Computed values

Formula, Symmetry, Case, Functional, Shortest La–La distance [Å]
Ir4Mo11La, #1, middle dopant pair, r2SCAN, 2.886